First-principles data

## Al2Sc (space group I41/amd, No. 141)
DFT-r2SCAN results
mass per unit volume: 3.03 g/cc
signed distance to the hull of all other phases (positive above): 82 meV/atom
cohesive energy: 4.19 eV atom⁻¹
total density of states (TDOS) at E_F: 0.66 per eV per atom
measured: Al2Sc (Fd-3m): density = 3.017 g/cm³ (X-ray density)

## PRbS4Zn (space group I-4, No. 82)
r2SCAN+rVV10 results
mass per unit volume: 2.90 g/cc
signed distance to the hull of all other phases (positive above): 22 meV/atom
cohesive energy: 3.47 eV atom⁻¹

## Sr4NiCo2O9 (space group Cm)
DFT-r2SCAN results
site magnetic moment (max.): 2.78 μ_B
magnetization: 0.00 T
FM stabilisation energy against the most favourable competing order: -3 meV per magnetic atom

## Na2LiPO4 (space group Pc)
G₀W₀@r2SCAN, before the exciton results
theoretical fundamental gap from G0W0 without electron–hole interaction: 8.38 eV

## LuNaTe2 (space group P-3m1, No. 164)
r2SCAN+rVV10 results
enthalpy of formation: -1.48 eV atom⁻¹

## KNbO3 (space group P4mm, No. 99)
DD-r2SCANH with spin-orbit coupling results
theoretical bandgap energy: 3.57 eV

## GeS4Zn2 (space group I-42m, No. 121)
DFT-r2SCAN results
magnetization M: 0.00 μB/atom

## CoSi2Y (space group Cmcm, No. 63)
DFT-r2SCAN results
enthalpy of formation: -0.75 eV atom⁻¹